Calculated properties

| crystal | space group | case | observed | functional | remark | result |
|---|---|---|---|---|---|---|
| Pr | Fm3̄m | - | Pr (α-dcph, P63/mmc): ordered moment = 0.36 μB (for Pr) | RPBE | - | density of states within about 0.2 eV of the Fermi energy 6.739 states/eV per atom; average Fermi velocity 1.235 10⁵ m/s; spin polarization around the Fermi energy 85.05 %; largest on-site spin moment 2.828 μB |
| Ge₃PbC₄ | P3m1 | - | - | PBE+D3(BJ) | - | density of states within about 0.2 eV of the Fermi energy 0.497 states/eV per atom |
| Pb₃GeSSe₇ | - | ultrathin sheet | - | GGA-PBEsol | - | density of states within about 0.2 eV of the Fermi energy 0.316 states/eV per atom |
| Ti | Fm-3m | - | - | SCAN | - | density of states within about 0.2 eV of the Fermi energy 1.588 states/eV per atom; average Fermi velocity 3.484 10⁵ m/s |
| GeSiCSn | P3m1 | -2% biaxial strain parallel to (0001) | - | GGA-PBEsol | - | density of states within about 0.2 eV of the Fermi energy 0.089 states/eV per atom; elastic strain energy 11.77 meV per atom; mean in-plane stress σ_∥ (positive = tensile) -5.183 GPa |
| rutile RuO₂ | - | -3.6% biaxial strain parallel to (001) | - | GGA-PBEsol | - | density of states within about 0.2 eV of the Fermi energy 0.506 states/eV per atom; elastic strain energy 40.59 meV per atom; mean in-plane stress σ_∥ (positive = tensile) -18.25 GPa |
| Ni₄Sn₃Si | Pm | +3% biaxial strain parallel to (010) | - | rSCAN | - | density of states within about 0.2 eV of the Fermi energy 0.326 states/eV per atom |
| Sn₂GeSb | Cm | - | - | WC | - | density of states within about 0.2 eV of the Fermi energy 0.450 states/eV per atom; average Fermi velocity 9.359 10⁵ m/s |
| MgPtAgGa | F4̄3m | at p = 8 GPa | - | GGA-PBEsol | - | density of states within about 0.2 eV of the Fermi energy 0.295 states/eV per atom; average Fermi velocity 10.87 10⁵ m/s |
| AgAl₃ | C2/m | +0.8% biaxial strain parallel to (001) | - | DFT-LDA | doubtful: the k-mesh, or the interpolation on it, may be too coarse | density of states within about 0.2 eV of the Fermi energy 0.315 states/eV per atom |
| Hg₂SnSe₂Te | Imm2 | - | - | WC | - | density of states within about 0.2 eV of the Fermi energy 0.298 states/eV per atom |
| PtAg₄ | Immm | - | - | r²SCAN | - | density of states within about 0.2 eV of the Fermi energy 0.294 states/eV per atom |
| Au₂ClBr | Amm2 | - | - | GGA-PBEsol | - | density of states within about 0.2 eV of the Fermi energy 0.202 states/eV per atom; average Fermi velocity 3.654 10⁵ m/s |
| TaInS₂ | P6̄m2 | - | - | GGA-PBE | - | density of states within about 0.2 eV of the Fermi energy 0.314 states/eV per atom; average Fermi velocity 5.076 10⁵ m/s |
| Na3SbAs2Cl2 | Fmm2 | at 3 GPa | - | RPBE | doubtful | density of states within about 0.2 eV of the Fermi energy 0.346 states/eV per atom |
| PtCo₃SiGe₃ | Pm | - | - | GGA-PBE | doubtful | density of states within about 0.2 eV of the Fermi energy 0.441 states/eV per atom |
| NbVSe₂Te₂ | P6̄m2 | at p = 3 GPa | - | PBE+D3(BJ) | - | density of states within about 0.2 eV of the Fermi energy 1.111 states/eV per atom; spin polarization around the Fermi energy -15.59 %; largest on-site spin moment 0.626 μB |
| PbGeCSi | Pm | - | - | WC | doubtful | density of states within about 0.2 eV of the Fermi energy 0.209 states/eV per atom |
| MnP-type PdSn | - | +1% biaxial strain in (010), no Poisson relaxation | - | GGA-PBEsol | - | density of states within about 0.2 eV of the Fermi energy 0.245 states/eV per atom; elastic strain energy 2.810 meV per atom; mean in-plane stress σ_∥ (positive = tensile) 2.272 GPa |
| GaSbTe3 | - | sheet | - | GGA-PBE | - | density of states within about 0.2 eV of the Fermi energy 0.414 states/eV per atom |
| ZrSi₂ | Fddd | - | - | GGA-PBE | - | density of states within about 0.2 eV of the Fermi energy 0.334 states/eV per atom |
| Hg₃SeTe₂ | P3̄m1 | - | - | GGA-PBEsol | - | density of states within about 0.2 eV of the Fermi energy 0.508 states/eV per atom |
| HgPbSTe | R3m | on the lattice of CdPbSTe | - | GGA-PBEsol | - | density of states within about 0.2 eV of the Fermi energy 0.272 states/eV per atom; average Fermi velocity 5.067 10⁵ m/s |
| TaNbSe₃ | P2₁/m | uniaxial ε_[010] = +3%, ε_⊥ = 0 | - | GGA-PBE | - | density of states within about 0.2 eV of the Fermi energy 0.448 states/eV per atom; elastic strain energy 6.525 meV per atom; longitudinal stress in uniaxial tension (+) or compression (−) 3.946 GPa |
| LaSrBi | Imm2 | - | - | PW91 | - | density of states within about 0.2 eV of the Fermi energy 1.130 states/eV per atom |
| BaZn2B2 | I4/mmm | - | - | MS2 | - | density of states within about 0.2 eV of the Fermi energy 0.405 states/eV per atom |
| Y | P6₃/mmc | at p = 6 GPa | - | GGA-PBE | - | density of states within about 0.2 eV of the Fermi energy 1.876 states/eV per atom |
| Cr₂WMoN₄ | Pmm2 | -0.75% biaxial strain parallel to (001) | - | GGA-PBE | - | density of states within about 0.2 eV of the Fermi energy 0.568 states/eV per atom; spin polarization around the Fermi energy 19.04 %; largest on-site spin moment 1.222 μB |
| W₂NbS₅Se | - | ultrathin sheet | - | GFN1-xTB (tight binding) | - | density of states within about 0.2 eV of the Fermi energy 0.630 states/eV per atom |
| HfPtS₂Te₂ | - | ultrathin sheet, ΔL/L_0 = +3% along the in-plane direction orthogonal to a shortest lattice vector, other dimensions clamped | - | GGA-PBEsol | doubtful | density of states within about 0.2 eV of the Fermi energy 0.229 states/eV per atom |
| Ti₃Se₅Te | P3m1 | constrained to the Hf₃Se₅Te lattice | - | r²SCAN+rVV10 | doubtful | density of states within about 0.2 eV of the Fermi energy 0.158 states/eV per atom |
| TiRuAl2 | Fm-3m | at 4.5 GPa | - | r²SCAN | - | density of states within about 0.2 eV of the Fermi energy 0.918 states/eV per atom; average Fermi velocity 2.655 10⁵ m/s; spin polarization around the Fermi energy 75.00 % |